trigonal Zn₂SeTe (space group P3m1) by LDA => C13 34.65 GPa, C33 111.9 GPa, C44 19.30 GPa
trigonal Na₃ClI₂ (space group P3̄m1) by PBE => C13 11.87 GPa, C33 28.21 GPa, C44 10.91 GPa
rhombohedral MgZnGe₂O₆ (space group R3) by PBEsol => C13 88.25 GPa, C33 270.6 GPa, C44 55.64 GPa, νH 0.303, polycrystalline longitudinal sound velocity 7.148 km/s, polycrystalline transverse sound velocity 3.803 km/s
tetragonal YScInN₃ (space group I4mm) by PBE => C13 114.4 GPa, C33 237.2 GPa, C44 111.4 GPa, νH 0.243, polycrystalline longitudinal sound velocity 6.978 km/s, polycrystalline transverse sound velocity 4.067 km/s
Ag2ClI (space group R-3m) by GFN1-xTB (tight binding) => C13 49.36 GPa, C33 55.32 GPa, C44 17.70 GPa, νH 0.397, polycrystalline longitudinal sound velocity 3.398 km/s, polycrystalline transverse sound velocity 1.406 km/s
Pb2GeSn (space group R3m) by PBE => C13 25.27 GPa, C33 55.55 GPa, C44 11.25 GPa, νH 0.348, polycrystalline longitudinal sound velocity 2.675 km/s, polycrystalline transverse sound velocity 1.292 km/s
trigonal Sn₃S₄Se₂ (space group P3̄m1) by PBE+D3(BJ) => C13 14.64 GPa, C33 29.87 GPa, C44 11.07 GPa, νH 0.241
Sc2AlN3 (space group P-3m1) by PBE => C13 87.18 GPa, C33 464.6 GPa, C44 133.6 GPa, νH 0.222, polycrystalline longitudinal sound velocity 9.825 km/s, polycrystalline transverse sound velocity 5.874 km/s
trigonal MgCdZnO₃ (space group P3m1) by revPBE => C13 76.06 GPa, C33 204.0 GPa, C44 22.84 GPa
trigonal Ge₃SSeTe (space group P3m1) by PBEsol => C13 30.01 GPa, C33 56.76 GPa, C44 34.79 GPa, νH 0.248, polycrystalline longitudinal sound velocity 3.946 km/s, polycrystalline transverse sound velocity 2.283 km/s
tetragonal Pb₂Pd (space group I4/mmm) by vdW-DF-C09 => C13 51.24 GPa, C33 67.72 GPa, C44 7.45 GPa, νH 0.403, polycrystalline longitudinal sound velocity 2.558 km/s, polycrystalline transverse sound velocity 1.033 km/s
TiTaRu2 (space group P4/mmm) by PBEsol => C13 219.6 GPa, C33 320.6 GPa, C44 94.83 GPa, νH 0.347, polycrystalline longitudinal sound velocity 5.494 km/s, polycrystalline transverse sound velocity 2.658 km/s
Al4P3As (space group I-42m) by LDA => C13 63.43 GPa, C33 127.9 GPa, C44 61.94 GPa, νH 0.264, HV (empirical estimate) 7.204 GPa, polycrystalline longitudinal sound velocity 7.304 km/s
tetragonal MoCo₂Al (space group P4/mmm) by PBE => C13 153.7 GPa, C33 322.6 GPa, C44 164.4 GPa, directionally averaged bare plasma frequency 4.541 eV, basal-plane Drude plasma energy ħω_p 4.692 eV, Drude ħω_p (c-axis component) 4.225 eV
rhombohedral MgCdSn₂O₆ (space group R3) by PBEsol => C13 84.45 GPa, C33 186.6 GPa, C44 48.90 GPa, νH 0.315, polycrystalline longitudinal sound velocity 5.927 km/s, polycrystalline transverse sound velocity 3.081 km/s
PbSiGe2 (space group R3m) by PBE => C13 27.62 GPa, C33 91.64 GPa, C44 25.61 GPa, νH 0.268, polycrystalline longitudinal sound velocity 3.804 km/s, polycrystalline transverse sound velocity 2.143 km/s